Simulation summary

1. SiOCH model surface of methylated a-SiO₂ (2.8 Si-CH₃/nm², 1.4 OH/nm²), reaction nPrCOOH → C4H7O2* + H* (by O-H scission, opening one of the surface's Si-O bonds; nPrCOOH = butanoic acid), lateral cell area 1.45 nm², under 10 Pa of gas: transition-state theory on optB88-vdW//r²SCAN+rVV10 (remark: r2SCAN+rVV10 missed its lab check on sticking probabilities; one patch of a glass that a learned potential made; the product can fall back, so it assumes a further step that takes 1 s; the slab may have a lower form; with estimated vibrations) log10 of the net rate per site in s⁻¹ at 150 °C, ignoring competing reactions -14.2, log10 of the net rate per site in s⁻¹ at 250 °C, ignoring competing reactions -14.3, log10 of the net rate per site in s⁻¹ at 350 °C, ignoring competing reactions -14.4, log10 of the net rate per site in s⁻¹ at 450 °C, ignoring competing reactions -14.4
2. bare Ru(0001), reaction HfCp(NMe2)3 → C11H22HfN3* + H* (by C-H scission; HfCp(NMe2)3 = (cyclopentadienyl)tris(dimethylamido)hafnium) at a full inhibitor layer of 1-hexyne (bound by BuCCH → C6H9* + ½ H2; 6.3 per nm²), 1.57 nm² cell, gas at 10 Pa: transition-state theory on r²SCAN+rVV10 (remark: not checked against measurements; from a constrained structure, not a true saddle; the final products' energy is unknown; with estimated vibrations) log10 of the net rate per site in s⁻¹ at 150 °C, ignoring competing reactions -101.9, log10 of the net rate per site in s⁻¹ at 250 °C, ignoring competing reactions -83.8, log10 of the net rate per site in s⁻¹ at 350 °C, ignoring competing reactions -71.4
3. bare W(110), reaction HCOOH → CHO2* + H* (by C-H scission), 1.13 nm² cell, gas at 10 Pa: transition-state theory on rev-vdW-DF2//r²SCAN+rVV10 (remark: this method missed its lab check on sticking probabilities) log10 of the net rate per site in s⁻¹ at 150 °C, ignoring competing reactions 4.6, log10 of the net rate per site in s⁻¹ at 250 °C, ignoring competing reactions 4.5, log10 of the net rate per site in s⁻¹ at 350 °C, ignoring competing reactions 4.5, log10 of the net rate per site in s⁻¹ at 450 °C, ignoring competing reactions 4.5
4. amorphous HfO2 with 6.7 OH per nm², reaction [C4H9S]* + HfCp2Me2 → Me* + [C4H9S]Hf(C5H5)2Me (HfCp2Me2 = bis(cyclopentadienyl)dimethylhafnium) at a full inhibitor layer of butanethiol (bound by BuSH + OH* → C4H9S* + H2O; 3.3 per nm²), 1.19 nm² cell, gas at 10 Pa: transition-state theory on optB88-vdW//r²SCAN+rVV10 (remark: not checked against measurements; an unconfirmed saddle; one patch of a glass that a learned potential made; the separated products may be too high; with estimated vibrations) log10 of the net rate per site in s⁻¹ at 150 °C, ignoring competing reactions -7.8, log10 of the net rate per site in s⁻¹ at 250 °C, ignoring competing reactions -6.9, log10 of the net rate per site in s⁻¹ at 350 °C, ignoring competing reactions -6.2
5. amorphous Si3N4 with 4.3 NH2 and 4.3 NH per nm², reaction N-H* + Mo(NMe2)4 → N-Mo(NMe2)3* + HNMe2 (Mo(NMe2)4 = tetrakis(dimethylamido)molybdenum), 1.16 nm² cell, gas at 10 Pa: transition-state theory on rev-vdW-DF2//r²SCAN+rVV10 (remark: this method missed its lab check on sticking probabilities; a structure isn't fully relaxed; its edge-sharing tetrahedra may be unusually reactive; one patch of a glass that a learned potential made; the adsorbed and transition states count from slightly different forms of the surface; the slab has a lower form) log10 of the net rate per site in s⁻¹ at 150 °C, ignoring competing reactions -3.1, log10 of the net rate per site in s⁻¹ at 250 °C, ignoring competing reactions -3.0, log10 of the net rate per site in s⁻¹ at 350 °C, ignoring competing reactions -3.0, log10 of the net rate per site in s⁻¹ at 450 °C, ignoring competing reactions -2.9
6. amorphous Al₂O₃ with 7.2 OH per 100 Å² of surface, reaction phenol → OPh* + H* (by O-H scission), lateral cell area 1.11 nm², under 10 Pa of gas: transition-state theory on optB88-vdW//r²SCAN+rVV10 (remark: r2SCAN+rVV10 missed its lab check on sticking probabilities; a lower path may exist; includes a surface proton's move; one patch of a glass that a learned potential made; the product can fall back, so it assumes a further step that takes 1 s; the slab has a lower form; with estimated vibrations) log10 of the net rate per site in s⁻¹ at 150 °C, ignoring competing reactions -0.9, log10 of the net rate per site in s⁻¹ at 250 °C, ignoring competing reactions -2.2, log10 of the net rate per site in s⁻¹ at 350 °C, ignoring competing reactions -4.1, log10 of the net rate per site in s⁻¹ at 450 °C, ignoring competing reactions -5.5